Simulation summary

InGaBSb3 (Imm2) | PET-MAD-S 1.6 (machine-learned potential) | bulk elastic modulus 58 GPa
Co2Br3I (P-6m2) | SevenNet-0 (machine-learned potential) | bulk elastic modulus 31 GPa